We ran r²SCAN+rVV10 on cubic bismuth stannate (110) with a cubic lanthanum zirconate (110) overlayer and found that its interfacial work of separation is 2.59 J/m^2, its minimum interfacial distance is 2.04 Å and its interfacial dipole energy is -1.22 eV. We ran r²SCAN+rVV10 on cubic germanium (110) with an orthorhombic antimony trisulfide (100) overlayer and found that its interfacial work of separation is 0.79 J/m^2, its minimum interfacial distance is 2.27 Å and its interfacial dipole energy is -0.33 eV. We ran r²SCAN+rVV10 on R-3m RbLaS2(0001) on Fm-3m ZrO2(111) and found that its interfacial work of separation is 0.19 J/m^2, its minimum interfacial distance is 3.03 Å and its interfacial dipole energy is -1.05 eV. When an iridium (001)/La-ended lanthanum oxyorthosilicate (010) (X1 oxyorthosilicate type) stack is calculated with r²SCAN+rVV10 (remark: this method failed a lab check: a work of adhesion's change between two substrates), the interfacial work of separation is 1.30 J/m^2, the W_adh (upper limit 2 × metal surface energy) is 1.30 J/m^2 and the equilibrium contact angle is 129 degrees.